InGaZnO4 in the amorphous state, O atom (bonded to 2 In and 1 Ga; 3.33 Å from the defect) at interstitial H (charge -1; as H on metal; nearest metals Zn at 1.6 Å, Zn at 1.7 Å, In at 3.2 Å, In at 3.2 Å and Ga at 3.3 Å) | r2SCAN (remark: such values missed their lab check; a learned potential made the glass; usually not the lowest form at this charge) | ¹⁷O NMR quadrupolar coupling parameter C_Q: 4.48 MHz | electric field gradient asymmetry parameter: 0.07